Simulation summary

RPBE//rev-vdW-DF2 predicts that the elementary step CH3CO* + O* → CH2CO* + OH* on Ru(10-15) (remark: not checked against measurements) has an energy of reaction with all species adsorbed separately of 0.37 eV. r²SCAN with HSE06 band edges gives interstitial Ni in HfO2 in Pca21 (remark: a lower state may be missing; such peaks were too low in GaN) an emission maximum assuming radiative electron capture by a center of charge +2 of 1.82 eV. transition-state theory on HSE06-D3(BJ)//r²SCAN+rVV10 gives the etch step (*NH)2(*O)SiF + H2O(g) → (*NH)2SiF(OH) + *OH (H2O breaking the Si-O back bond; NH in place of two of the site's O neighbours) on α-cristobalite SiO2(101) at a single-silanol coverage of 4.9 groups/nm² (1.63 nm² cell) (remark: r2SCAN+rVV10 missed its lab check on barriers) a log10 of the reaction rate per free site in s⁻¹ from the gas phase at 1 Torr and 25 °C of -20.8, a log10 of the reaction rate per free site in s⁻¹ from the gas phase at 1 Torr and 250 °C of -11.1, a log10 of the reaction rate per free site in s⁻¹ from the gas phase at 1 Torr and 600 °C of -5.8, a common logarithm of the rate coefficient in s⁻¹ for crossing the barrier from the adsorbed state at 25 °C of -20.5, a common logarithm of the rate coefficient in s⁻¹ for crossing the barrier from the adsorbed state at 250 °C of -6.6 and a common logarithm of the rate coefficient in s⁻¹ for crossing the barrier from the adsorbed state at 600 °C of 0.8. ωB97X-D3(BJ) predicts that the formation of MoCl3 and HCl from MoCl4 and a free H atom via gas-phase abstraction has a Mo Hirshfeld charge (first product) of 0.56 e, a distance between the newly bonded H and Cl atoms in the second product of 1.28 Å and a Mayer bond order of the new H-Cl bond in the second product of 0.99. scalar-relativistic r²SCAN predicts that a single gas-phase pair of neutral Cl and Ar atoms (lowest electronic state found, positive if the Ar end is positive) has a net electric dipole at a pair distance of 1 Å of 0.24 D, a net electric dipole at a pair distance of 1.1 Å of 0.36 D, a net electric dipole at a pair distance of 1.2 Å of 0.34 D, a net electric dipole at a pair distance of 1.3 Å of 0.22 D, a net electric dipole at a pair distance of 1.4 Å of -0.49 D and a net electric dipole at a pair distance of 1.5 Å of 0.32 D. r²SCAN+rVV10 predicts that the reaction Ta-O + NH3 → Ta-NH2 + H-O of one molecule with one Ta-O bond in vitreous Ta2O5 (at one 2.07 Å bond picked as typical, with the attacked Ta bonded to 6 O, and the leaving O to 3 Ta at angles of 106° and 106° to the bond) (remark: a learned potential made the glass) has a calculated electronic gap of the cell at k = 0 before the gas molecule enters of 3.66 eV and a calculated Γ-point electronic gap of the cell in the initial state (molecule in place, not yet reacted) of 3.62 eV. ωB97M-V/SMD//B3LYP-D4 gives H3PO4-assisted hydrolysis of the B-O bond in B(OH)F-OSi(OH)3 (a borosilicate glass cluster model) in aqueous solution (3 further explicit waters, etchant at 1 mol/L, associative path) (remark: this method missed its lab check) a G(reactant complex) − G(separated reactants) at 25 °C of 11.1 kJ/mol, a G_rel of the 1st TS (forming B–O bond, 25 °C, zero at separated reactants) of 27.5 kJ/mol, a ΔG of the first intermediate (adduct) vs. separated reactants at 25 °C of 0.1 kJ/mol, a Gibbs energy ΔG of the 2nd intermediate (addition complex) relative to the infinitely separated reactants at 25 °C of 15.1 kJ/mol, a Gibbs free energy of TS3 (B-O bond cleavage and H transfer) relative to the separated reactants at 25 °C of 48.7 kJ/mol and a relative Gibbs energy of the post-reaction complex (25 °C, separated reactants as zero) of 17.8 kJ/mol. r²SCAN+rVV10 gives one tungsten atom on free-standing monolayer 1H-MoS2 with oxygen in place of one sulfur of the upper face (remark: this method missed its lab check; the atom pulls one of the sheet's from its place) a saddle-point energy for permeation relative to the free atom of -0.57 eV, a transition-state energy of through-layer migration, bulk tungsten as reference of 7.79 eV and an energy at the top of the pass-through path measured from the adatom state on the pristine monolayer of 1.36 eV. GGA-PBEsol predicts that P21/c HfO2 with 6.25% of the cations replaced by Sc, charge-balanced by O vacancies at 1.56% site concentration (clamped to the polar phase's (111) plane at -2% biaxial strain, in its own lowest orientation, one quasi-random Hf30Sc2O63 cell) (remark: not checked against measurements; the monoclinic phase is strongly distorted) has a smallest pseudocubic lattice constant of 5.024 Å, a middle pseudocubic lattice parameter of 5.134 Å and a pseudocubic long-axis length of 5.323 Å. transition-state theory on r²SCAN+rVV10 gives the reaction Si-H + HBr → Si-Br + H2 of one molecule with one Si-H bond in SiN:H (amorphous, H content 20 at.%, model Si44N62H26) (at one 1.48 Å bond picked as typical, with the attacked Si bonded to 1 H and 3 N, and the leaving H to 1 Si) (remark: not checked against measurements; the glass is a bond-switching model; no tunnelling or back reaction) a common logarithm of the preexponential factor A in s⁻¹ (T = 25 °C, zero-point contribution included) of 12.6, a log10 of the reaction rate constant k in s⁻¹ at 400 °C, starting from the molecular precursor state beside the bond of 2.3, a log10 of the reaction rate per bond in s⁻¹ at 400 °C, in equilibrium with the gas at 1 bar of -8.5, a common logarithm of the preexponential factor A in s⁻¹ (T = 400 °C, zero-point contribution included) of 12.5, a log10 of the reaction rate constant k in s⁻¹ at 900 °C, starting from the molecular precursor state beside the bond of 6.7 and a log10 of the reaction rate per bond in s⁻¹ at 900 °C, in equilibrium with the gas at 1 bar of -2.6. r²SCAN predicts that Al at a substitutional site in fcc Ag (remark: the same calculation in PBEsol missed its lab check) has an isotropic elastic dipole (positive for lattice expansion) of -1.6 eV. ωB97M-V/SMD//B3LYP-D4 gives the aqueous reaction H2O + SiF(OH)3 → HF + Si(OH)4 (undissociated molecules at 1 mol/L in pure water, no explicit solvent) (remark: checked against only a few measurements; the continuum hydrates HF too weakly) a Gibbs free energy of reaction at 25 °C of 34.2 kJ/mol and an electronic reaction energy of 40.0 kJ/mol.